bare W(110) versus amorphous Si₃N₄ with 4.3 NH₂ and 4.3 NH per nm², initial uptake of bis(cyclopentadienyl)dimethylhafnium after the inhibitor butanal (100 Pa; a full layer wherever it stays), precursor gas at 10 Pa / transition-state theory on r²SCAN+rVV10 (no better than guessing on published processes) (remark: this method missed its lab check on sticking probabilities; first steps on ideal surfaces, not a film's selectivity; one patch of a glass that a learned potential made; the slab has a lower form; this approach missed its lab check on selectivity; uptake on W(110) is rough) / log10 of the uptake rate ratio of W(110) to Si₃N₄ at 150 °C: 4.0 / log10 of the uptake rate ratio of W(110) to Si₃N₄ at 250 °C: 3.4 / log10 of the uptake rate ratio of W(110) to Si₃N₄ at 350 °C: 3.1